{"compound": "NiAl", "space_group": "Pm-3m", "system": "Ga migration by the vacancy mechanism, on Ni's site, paired with a vacancy of Ni", "method": "RPBE on r2SCAN geometries", "remark": "the same calculation in r2SCAN missed its lab check; an upper bound", "extrinsic diffusion activation energy (fixed vacancy concentration) [eV]": 2.39}
{"compound": "Si3N4 with an overlayer of SiO2 (model 2)", "system": "N atom (bonded to 2 Si at 1.66 to 1.68 Å with an angle of 88°; 0.0 Å from the defect's centre; 1.3 Å into the amorphous Si3N4 from the interface) at an N dangling bond (backed by two Si) (charge -1; 1.3 Å into the amorphous Si3N4 from the interface) in a stack", "method": "HSE06 ΔSCF", "remark": "atoms' shifts narrowly missed their lab check; one small model of the interface", "N 1s binding energy shift with respect to the same atom without the defect [eV]": -2.81}